First-principles data

formula & symmetry & method & remark & result \\
\hline
Zr₃RuO & Cmcm, orthorhombic & DFT (r2SCAN) & metallic, and in good metals electrons carry most of the heat & bulk over shear modulus 2.26; longitudinal sound speed 5.86 km/s; transverse sound speed 3.09 km/s; mean sound speed 3.46 km/s; Debye temperature 402 K; minimum lattice thermal conductivity 1.0 W/(m K) \\
Ni₅Cu₂Zn₂ & C2/m, monoclinic & DFT (r2SCAN) & - & bulk modulus 181 GPa \\